{"formula": "zinc blende AlN with Zn on 25% of the cation sites and Hf on 25% of the cation sites", "case": "stress-free, one quasi-random Al24Zn12Hf12N48 cell", "xc": "HSE06 on r2SCAN+rVV10 geometries", "remark": "not checked against measurements", "energy relative to the wurtzite-type (B4) structure [meV per formula unit]": 60.9}
{"formula": "AlN, layered hexagonal, buckling suppressed by constraint, Er dopant on 33.3% of cation sites", "case": "zero stress, one Al32Er16N48 special quasirandom structure (SQS)", "xc": "r2SCAN+rVV10", "remark": "not checked against measurements", "energy relative to the wurtzite-type (B4) structure [meV per formula unit]": 202.1}
{"formula": "zb-AlN:B with B on 16.7% of cation sites", "case": "zero stress, one Al40B8N48 special quasirandom structure (SQS)", "xc": "r2SCAN+rVV10", "remark": "not checked against measurements", "energy relative to the wurtzite-type (B4) structure [meV per formula unit]": 30.4}
{"formula": "In-doped rocksalt AlN with 4.17% of the cation sites substituted", "case": "zero stress, one Al46In2N48 special quasirandom structure (SQS)", "xc": "HSE06 on r2SCAN+rVV10 geometries", "remark": "the same calculation in r2SCAN+rVV10 missed its lab check", "energy relative to the wurtzite-type (B4) structure [meV per formula unit]": 350.6}
{"formula": "rocksalt (RS) GaN supercell with 12.5 substitutional Mg atoms per 100 cation sites and 4.17 compensating vacancies per 100 N sites", "case": "zero stress, one Ga42Mg6N46 special quasirandom structure (SQS)", "xc": "LDA", "remark": "the same calculation in r2SCAN+rVV10 missed its lab check", "energy relative to the wurtzite-type (B4) structure [meV per formula unit]": 585.5}
{"formula": "rock salt Al0.67Sc0.33N with Mg on 12.5% of the cation sites and compensating vacancies on 4.17% of the N sites", "case": "stress-free, one quasi-random Al26Sc16Mg6N46 cell", "xc": "r2SCAN+rVV10", "remark": "this method missed its lab check", "energy relative to the wurtzite-type (B4) structure [meV per formula unit]": 3.4}
{"formula": "zb-Al0.75Sc0.25N:In with In on 4.17% of cation sites", "case": "zero stress, one Al34Sc12In2N48 special quasirandom structure (SQS)", "xc": "r2SCAN", "remark": "not checked against measurements", "energy relative to the wurtzite-type (B4) structure [meV per formula unit]": 96.7}
{"formula": "Ga-doped rocksalt AlN with 66.7% of the cation sites substituted", "case": "zero stress, one Ga32Al16N48 special quasirandom structure (SQS)", "xc": "LDA", "remark": "the same calculation in r2SCAN+rVV10 missed its lab check", "energy relative to the wurtzite-type (B4) structure [meV per formula unit]": 688.7}
{"formula": "In-doped rocksalt AlN with 25% of the cation sites substituted", "case": "zero stress, one Al36In12N48 special quasirandom structure (SQS)", "xc": "LDA", "remark": "the same calculation in r2SCAN+rVV10 missed its lab check", "energy relative to the wurtzite-type (B4) structure [meV per formula unit]": 443.2}
{"formula": "rock salt GaN with Zn on 4.17% of the cation sites and Ta on 2.08% of the cation sites", "case": "stress-free, one quasi-random Ga45Zn2TaN48 cell", "xc": "HSE06 on r2SCAN+rVV10 geometries", "remark": "the same calculation in r2SCAN+rVV10 missed its lab check", "energy relative to the wurtzite-type (B4) structure [meV per formula unit]": 891.9}
{"formula": "layered hexagonal (held flat) Al0.75Sc0.25N with Ga on 50% of the cation sites", "case": "stress-free, one quasi-random Ga24Sc12Al12N48 cell", "xc": "PBEsol", "remark": "not checked against measurements", "energy relative to the wurtzite-type (B4) structure [meV per formula unit]": 208.1}
{"formula": "layered hexagonal (held flat) AlN with In on 25% of the cation sites, with the dopants filling whole columns along c", "case": "stress-free, Al36In12N48 cell", "xc": "r2SCAN+rVV10", "remark": "not checked against measurements", "energy relative to the wurtzite-type (B4) structure [meV per formula unit]": 359.2}
{"formula": "Sc-doped rocksalt AlN with 50% of the cation sites substituted", "case": "zero stress, one Al24Sc24N48 special quasirandom structure (SQS)", "xc": "HSE06 on r2SCAN+rVV10 geometries", "remark": "the same calculation in r2SCAN+rVV10 missed its lab check", "energy relative to the wurtzite-type (B4) structure [meV per formula unit]": -108.0}
{"formula": "cubic zinc-blende Al0.75Sc0.25N with Zr substituted on 12.5% of the cation sites and 4.17% of the cation sites left vacant for charge compensation", "case": "zero stress, one Al28Sc12Zr6N48 special quasirandom structure (SQS)", "xc": "r2SCAN+rVV10", "remark": "not checked against measurements", "energy relative to the wurtzite-type (B4) structure [meV per formula unit]": 161.0}
{"formula": "Hf-doped rocksalt AlN with Hf on 18.8% of cation sites and charge-compensating cation vacancies on 6.25%", "case": "zero stress, one Al36Hf9N48 special quasirandom structure (SQS)", "xc": "PBEsol", "remark": "the same calculation in r2SCAN+rVV10 missed its lab check", "energy relative to the wurtzite-type (B4) structure [meV per formula unit]": 73.7}
{"formula": "layered hexagonal (held flat) AlN with Mg on 25% of the cation sites and Hf on 25% of the cation sites", "case": "stress-free, one quasi-random Al24Mg12Hf12N48 cell", "xc": "r2SCAN", "remark": "not checked against measurements", "energy relative to the wurtzite-type (B4) structure [meV per formula unit]": 39.1}
{"formula": "zinc blende Zn0.67Mg0.33O with uncompensated vacancies on 6.25% of the O sites", "case": "zero stress, one Zn32Mg16O45 special quasirandom structure (SQS)", "xc": "r2SCAN+rVV10", "remark": "not checked against measurements", "energy relative to the wurtzite-type (B4) structure [meV per formula unit]": 28.7}
{"formula": "cubic zinc-blende Al0.67Sc0.33N with Si substituted on 18.8% of the cation sites and 6.25% of the cation sites left vacant for charge compensation", "case": "zero stress, one Al20Sc16Si9N48 special quasirandom structure (SQS)", "xc": "r2SCAN", "remark": "not checked against measurements", "energy relative to the wurtzite-type (B4) structure [meV per formula unit]": 90.1}
{"formula": "sphalerite-structure AlN substituted with oxygen on 12.5% of the anion sites and compensating metal vacancies on 4.17% of the cation sites", "case": "Al46N42O6 cell at its equilibrium lattice parameters", "xc": "r2SCAN+rVV10", "remark": "not checked against measurements", "energy relative to the wurtzite-type (B4) structure [meV per formula unit]": 50.8}
{"formula": "rocksalt (RS) Al0.67Sc0.33N supercell with 6.25 substitutional Zn atoms per 100 cation sites and 2.08 compensating vacancies per 100 N sites", "case": "zero stress, one Al29Sc16Zn3N47 special quasirandom structure (SQS)", "xc": "HSE06 on r2SCAN+rVV10 geometries", "remark": "the same calculation in r2SCAN+rVV10 missed its lab check", "energy relative to the wurtzite-type (B4) structure [meV per formula unit]": 111.5}
{"formula": "rock salt ZnO", "case": "variable-cell relaxation to zero stress", "xc": "PBEsol", "remark": "the same calculation in r2SCAN+rVV10 missed its lab check", "energy relative to the wurtzite-type (B4) structure [meV per formula unit]": 224.2}
{"formula": "zb-AlN:Nd with Nd on 8.33% of cation sites", "case": "zero stress, one Al44Nd4N48 special quasirandom structure (SQS)", "xc": "r2SCAN+rVV10", "remark": "not checked against measurements", "energy relative to the wurtzite-type (B4) structure [meV per formula unit]": 49.3}
{"formula": "graphitic-like hexagonal ZnO (planarity enforced) with all-Mg cation columns along c making up 50% of the cation sites", "case": "Zn24Mg24O48 cell at its equilibrium lattice parameters", "xc": "r2SCAN+rVV10", "remark": "not checked against measurements", "energy relative to the wurtzite-type (B4) structure [meV per formula unit]": 6.7}
{"formula": "zb-Al0.67Sc0.33N:In with In on 12.5% of cation sites", "case": "zero stress, one Al26Sc16In6N48 special quasirandom structure (SQS)", "xc": "LDA", "remark": "not checked against measurements", "energy relative to the wurtzite-type (B4) structure [meV per formula unit]": 90.2}